DFT results

Mo in fcc Ir (at the Σ3 (111)[1-10] coherent twin STGB), on Ir sites, solute coverage 5.21 atoms/nm²; LAK + Landauer transport (remark: the same calculation in r2SCAN missed its lab check on pure metals' clean boundaries; may not be converged); segregation-induced change in GB specific resistance: 0.317 fΩ m²; RA product: 0.416 fΩ m²; electron reflection coefficient R (mean): 43.7 %; Landauer conductance per unit area: 1.048 ×10¹⁵ S/m²
an O vacancy near the interface of SiO2 on Si(001), 5.9 Å into the amorphous SiO2 from interface 1, total charge 0, reaction: Si-Si + a free H atom → Si• + H-Si, or a bridge of H; HSE (remark: one path at one site in one model; an end point may not be fully relaxed; may include a change elsewhere in the stack; the path dips below its start; not checked against measurements); reaction energy ΔE_r (E_FS − E_IS): -0.80 eV
bond-breaking step that turns adsorbed CH3Cl into adsorbed CH3 plus chlorine adatom on Al/Ru-terminated RuAl(110); rev-vdW-DF2; r(C···Cl) of the scissile bond in the transition structure: 2.62 Å; transition-state imaginary-mode wavenumber with immobile slab atoms, sign dropped: 154 cm⁻¹; transition-state net Bader charge of the adsorbate: -0.40 e; zero-point energy contribution to the forward activation barrier: -0.13 eV
3C-SiC, C(Si)-B(Si) complex, 3C polytype, charge 0, spin 1/2, about Cs symmetry, nucleus: C with 4 Si at 1.88 to 1.89 Å, 2.94 Å from the atom with the most spin, mean of 2 alike; DD-PBE0 on HSE06 geometries; isotropic HFCC for ¹³C: 13.6 MHz; dipolar part of the ¹³C hyperfine interaction, (A∥ − A_iso)/2: 4.15 MHz; Voronoi spin population of the atom: 0.038 electrons